Calculated properties

[DFT-r2SCAN] Ag2CuSn (F-43m, cubic): interband ε2 (0.5 eV) = 28, interband ε2 (0.75 eV) = 29, interband ε2 (1 eV) = 21, interband ε2 (1.25 eV) = 9.2, interband ε2 (1.5 eV) = 15, interband ε2 (2 eV) = 27
[r2SCAN+U] K5Np2F12 (P-1, triclinic): mean Bader basin volume (K) = 19.7 Å³, mean Bader basin volume (Np) = 16.6 Å³, mean Bader basin volume (F) = 16.1 Å³